Task: estimate the DFT-PBEsol result for ordered In<sub>0.5</sub>Al<sub>0.5</sub>N [R3m, no. 160] (at 8 GPa).
Answer: a 3.248 Å, c 16.19 Å, crystal density 5.721 g/cm³, average distance from each atom to its closest neighbor 1.924 Å and average N-site bond length (4 nearest neighbors) 2.006 Å

Task: estimate the PBE+U result for SnCr<sub>3</sub>O<sub>7</sub> [P2<sub>1</sub>/m, no. 11].
Answer: a 6.466 Å, cell parameter along the b axis 3.718 Å, c 10.58 Å and β (conventional cell) 96.60 degrees